{"compound": "merwinite (Ca3MgO8Si2)", "method": "a search for hops corrected in HSE06 (with a learned potential, which alone relaxed some or all structures)", "HSE06 migration barrier of interstitial Cu along the lowest-energy path [eV]": 0.251}
{"compound": "titanium carbide Ti3C", "space_group": "Immm", "system": "dilute limit of Au doping", "method": "r2SCAN meta-GGA", "solution enthalpy ΔH_sol of gold [eV]": 0.81, "dissolution energy of gold at saturation [eV]": 2.36, "volume change per Au solute atom [Å³]": -2.3}
{"compound": "Ho2Ni3Si5", "space_group": "Ibam", "method": "r2SCAN meta-GGA", "bulk modulus [GPa]": 147}
{"compound": "Li-Cu-In compound Li2CuIn2", "space_group": "R-3m", "system": "(01-15) surface plane", "method": "r2SCAN meta-GGA", "E_surf [J m-2]": 0.65}